First-principles data

| Compound | Case | Theory | Remark | Product Si-H bond length (new bond) [Å] |
|---|---|---|---|---|
| H-terminated Si₀.₅Ge₀.₅(100)-(2×1) with one H per dimer atom | etch step H(g) → H (on the site's neighbour Si), with the surface's Ge-Si parted (the first reaction of H• near the Si-Si back bond of (*GeH)(*Si)2SiH), near the site: one Si that starts bonded to Si at 2.35, Ge at 2.38, Ge at 2.40 and Ge at 2.41 Å, 1.22 nm² cell | r2SCAN+rVV10 | one random arrangement of the alloy | 1.51 |